1. rhombohedral Al₂GaO₆Y (R32, No. 155): MACE-MPA-0 (machine-learned potential) (remark: doubtful: the cell and its end members may not have kept one structure) energy relative to the composition-weighted average of YAlO₃ and GaAlO₃ in their R3̄c forms 73.44 meV/atom